BiSb<sub>3</sub>S<sub>6</sub>, freestanding sheet, isotropic in-plane strain of -0.8%
functional: HSE
remark: doubtful: the step to a band edge, which was taken from another method's bands, may not hold here
valence band maximum below the vacuum level: 5.98 eV

HfWO<sub>5</sub> (C2), +3.6% equibiaxial strain in (100), other strain components zero
functional: HSE06@PBE
computed E<sub>g</sub>^dir: 4.032 eV

LiAgCl<sub>2</sub> (R-3m), +1.6% [1-100] uniaxial strain
functional: GGA-PBEsol
mean lateral strain ε<sub>lat</sub>: -0.575 %

BaPdF<sub>4</sub> (I4/mcm), (110) plane strained biaxially by -2.25%
functional: GGA-PBE
energy relative to the unstrained structure: 5.790 meV/atom
mean biaxial stress (tension positive): -2.029 GPa

cubic perovskite CsCaF3 (Pm-3m)
functional: GGA-PBE
minimum optical phonon frequency ω<sub>min</sub> at the Γ point (imaginary modes negative): 83.16 cm^-1

InAlN<sub>2</sub> (P3m1)
functional: PBEsol+D3
computed VBM–CBM gap: 0.37 eV
lab value: Al0.5In0.5N (alloy, wurtzite, P63mc): optical gap = 2.56 eV (film, sputtered on sapphire, degenerate n-type 10^20-10^21 cm-3, Burstein-Moss shifted)

MgCdSn<sub>2</sub>As<sub>4</sub> (I-4)
functional: HSE06@PBE
computed E<sub>g</sub>^dir: 0.688 eV

WP (P-6m2), +1% [11-20] uniaxial strain
functional: r²SCAN
mean density of states in a window of roughly ±0.2 eV centred on E<sub>F</sub>: 0.380 states/eV per atom
average Fermi velocity: 6.789 10⁵ m/s

GeSi<sub>2</sub>N<sub>4</sub> (Cc)
functional: GGA-PBEsol
volume per atom: 10.3 Å³/atom

AlBN<sub>2</sub> (P-4m2), (001) plane strained biaxially by -1.2%
functional: r²SCAN
energy relative to the unstrained structure: 4.076 meV/atom
mean biaxial stress (tension positive): -6.467 GPa

Si4C3Ge (Pmm2), at 6 GPa
functional: rev-vdW-DF2
longest Si bond length in the first coordination shell: 2.419 Å
relative volume change: -6.875 %

InGaAsP (Cm), (010) plane strained biaxially by -1%
functional: SCAN
hole effective mass (harmonic mean over directions): 0.130 m0